First-principles data

monoclinic InGaZnO4 (indium gallium zinc oxide) (space group P2/m), W–vacancy defect pair (WIn–VZn), alloy in an ordered configuration by HSE06 (remark: W_In(+3) may not be converged; the host may rearrange around v_Zn(+1); a lower state of v_Zn(+1) may be missing) => binding energy of the complex (positive = bound) for Fermi level at the valence band maximum -0.85 eV
monoclinic BaV2O6 (barium vanadium oxide) (space group C2/m), (20-1) face, outermost layer O, subsurface V, from the bulk band edges by r2SCAN => electron affinity χ 5.36 eV
orthorhombic Rb2Mg5As4 (rubidium magnesium arsenide) (space group Cmcm), Se dopant on an As site (SeAs), crystallographic site 8f, atomic coordinates (0, 0.27, 0.1) by r²SCAN+rVV10 with HSE06 band edges => trap level E_t − E_v (1+/0) 2.09 eV, trap depth E_c − E_t (1+/0) 0.02 eV
orthorhombic Lu2ZrO5 (lutetium zirconium oxide) (space group Cmcm), Hf dopant on a Lu site (HfLu) by r²SCAN with HSE06 band edges => no-phonon line energy for hole trapping by the defect in charge state 0 5.10 eV, Franck–Condon relaxation energy on hole trapping by the 0 charge state 0.97 eV, mean phonon energy of the q → q + 1 hole-capture transition with q = 0 74 meV, lower bound on the electron–phonon coupling strength (Huang–Rhys S) for hole capture at defect charge 0 13.1, ΔE_b (classical, nonradiative hole capture, q = 0) 4.38 eV, luminescence band maximum for radiative capture of a hole by the defect with charge 0 4.13 eV
rhombohedral RbLuO2 (rubidium lutetium oxide) (space group R-3m), Ce dopant on a Lu site (CeLu) by r²SCAN with HSE06 band edges => PL band width W(300 K) for hole capture by the 0 state 0.64 eV
(001) tetragonal intermetallic BaIn4 surface (space group I4/mmm), outermost layer Ba, subsurface In by r2SCAN => WF 2.12 eV
Heusler Ni2MnSb (space group Fm-3m), (100) surface, ending in half a plane of MnSb over 2 Ni by r2SCAN => WF 4.23 eV
hexagonal KNbS2 (potassium niobium sulfide) (space group P6_3/mmc), N dopant on a S site (NS) by r²SCAN with HSE06 band edges => trap level E_t − E_v (0/1−) 0.09 eV, trap depth E_c − E_t (0/1−) 1.20 eV
cubic CaPd3V4O12 (calcium palladium vanadium oxide) (space group Im-3) by r2SCAN => μ_0M 0.23 T, spin polarization at the Fermi level 100 %
YCoC (space group P42/mmc), (101) surface, ending in half a plane of Co over Y by r2SCAN => m_loc of the uppermost Co sites 1.64 Bohr magnetons
monoclinic Ag4CdSi2S7 (space group Cc), self-localized hole by r2SCAN (remark: no self-trapped carrier was found) => energy gain upon self-trapping 0.00 eV
cubic ordered Ga0.875Al0.125As (space group F-43m), Mg dopant on an Al site (MgAl), at the chemical potential limit most favorable to the defect by r²SCAN with HSE06 band edges => energy of formation for net charge 0 with the electron chemical potential at the VBM 1.09 eV, energy of formation for net charge -1 with the electron chemical potential at the VBM 1.13 eV
cubic ordered Cd0.75Zn0.25Se (space group P-43m), Zn vacancy defect (VZn) by r²SCAN+rVV10 with HSE06 band edges => zero-phonon line for electron capture in charge state -1 0.86 eV, relaxation energy E_rel (electron capture, initial charge -1) 0.57 eV, mean phonon energy E_ph for capture of an electron by the -1 charge state 12 meV, lower bound to the Huang-Rhys S factor for electron capture at a centre in charge state -1 48.2, classical NMP barrier (e⁻ capture, initial charge state -1) 0.04 eV
(001) cristobalite-type GeO2 surface (space group P4_12_12), outermost layer O, subsurface Ge, from the bulk band edges by HSE06 => ionization potential (IP) 11.10 eV
(111) double perovskite Ba2MnWO6 surface, outermost layer a half layer of Mn, subsurface BaO3, from the bulk band edges by r²SCAN+U => electron affinity χ 1.09 eV
rhombohedral LaOF (space group R-3m), Tb on La's site by r²SCAN with HSE06 band edges (remark: further charges may be stable; 4f levels left out) => trap level E_t − E_v (1+/0) 0.81 eV, trap depth E_c − E_t (1+/0) 5.05 eV, trap level E_t − E_v (0/1−) 5.21 eV, trap depth E_c − E_t (0/1−) 0.64 eV
C10H8N6Se2Zn (space group Cmce), (130) surface, ending in H over HSe, C2H (out of C4H2N), N, C, C2HN (out of C4H2N), H, N, Zn, N and HSe, from the bulk band edges by HSE06 => ionization potential (IP) 6.55 eV
monoclinic RhIr5B4 (rhodium iridium boride) (space group C2/m), (001) face, outermost layer a half layer of Ir, subsurface Ir and B by r2SCAN => WF 4.96 eV
(001) monoclinic intermetallic Nb4RhPt3 surface (space group C2/m), outermost layer Nb, subsurface Pt, Nb and Rh and, on the other side, outermost layer Pt, subsurface Nb, Pt, Nb and Rh by r2SCAN => averaged surface energy E_surf 2.66 J/m^2, isotropic part of the mean tensile surface stress 2.1 N/m
monoclinic CrNb2Se4 (chromium niobium selenide) (space group C2/m), (100) face, outermost layer a half layer of Cr, subsurface Se by r2SCAN => outward displacement of the outermost Cr atoms relative to the slab centre -0.37 Å
tetragonal ordered Hg0.5Zn0.5Te (space group P-4m2), Co dopant on a Zn site (CoZn), at the chemical potential limit most favorable to the defect by r²SCAN+rVV10 with HSE06 band edges => energy of formation for net charge +2 with the electron chemical potential at the VBM 1.25 eV, energy of formation for net charge 0 with the electron chemical potential at the VBM 0.32 eV, energy of formation for net charge -1 with the electron chemical potential at the VBM 1.28 eV, energy of formation for net charge -2 with the electron chemical potential at the VBM 3.21 eV
(11-20) rhombohedral intermetallic Sc4NiPt2Zn surface (space group R-3m), outermost layer Sc4NiPt2Zn, subsurface Sc4NiPt2Zn by r2SCAN => surface energy γ 1.33 J/m^2
C (space group Fd-3m), interstitial N by HSE06 => trap level E_t − E_v (1+/0) 0.72 eV, trap depth E_c − E_t (1+/0) 4.58 eV, trap level E_t − E_v (0/1−) 4.00 eV, trap depth E_c − E_t (0/1−) 1.30 eV
monoclinic AgMo6Te6 (silver molybdenum telluride) (space group C2/m) by r²SCAN+rVV10 => heat of formation -0.24 eV atom⁻¹
AgBi3O2(PO4)2 (space group P1), Sn on Bi's site, site 1a at 0.18 0.59 0.07 by HSE06 => trap level E_t − E_v (1+/1−) 1.50 eV, trap depth E_c − E_t (1+/1−) 2.23 eV
orthorhombic Y2WO6 (yttrium tungsten oxide) (space group P2_12_12_1), F dopant on an O site (FO), 4a (0.08, 0.84, 0.03) by r²SCAN with HSE06 band edges => trap level E_t − E_v (1+/0) 4.10 eV, trap depth E_c − E_t (1+/0) 0.88 eV
MgSc2S4 thiospinel, Mg vacancy defect (VMg) by HSE06 => trap level E_t − E_v (4+/3+) 0.06 eV, trap depth E_c − E_t (4+/3+) 2.57 eV, trap level E_t − E_v (3+/2+) 0.08 eV, trap depth E_c − E_t (3+/2+) 2.55 eV, trap level E_t − E_v (2+/2−) 0.83 eV, trap depth E_c − E_t (2+/2−) 1.80 eV
monoclinic Ba2YCu5S6 (barium yttrium copper sulfide) (space group C2/m), (10-1) face, outermost layer Cu, subsurface 2 S, from the bulk band edges by HSE06 => ionization potential (IP) 5.48 eV
Ba2TaO4 (space group I4/mmm), (101) surface, ending in half a plane of O over Ba by r2SCAN => surface energy γ 0.75 J/m^2
Ba2TiS4 (space group P21/m), (010) surface, ending in S over Ba2TiS2, from the bulk band edges by r²SCAN+rVV10 => ionization potential (IP) 6.11 eV
(103) ThCr2Si2-type PrCo2P2 surface, outermost layer Co, subsurface P by r2SCAN => direction-averaged surface stress (tensile positive) 1.2 N/m
monoclinic BaSrMgSi2O7 (space group P2_1) by r²SCAN with HSE06 band edges (remark: only lower bounds) => p-type pinning energy E_pin(p) − E_VBM 1.47 eV, depth of the n-type pinning level below E_C 0.51 eV